Calculated properties

amorphous InGaZnO₄ (a-InGaZnO₄), O atom (bonded to 1 In, 1 Ga and 1 Zn; 3.71 Å from the defect) at interstitial H (charge +1; as a hydroxyl; nearest metals Ga at 2.4 Å, Zn at 2.5 Å, Zn at 2.7 Å, Zn at 2.8 Å and Ga at 3.0 Å) by LAK on r²SCAN geometries (remark: such values missed their lab check; a learned potential made the glass) → ¹⁷O quadrupole coupling constant (C_Q) 5.26 MHz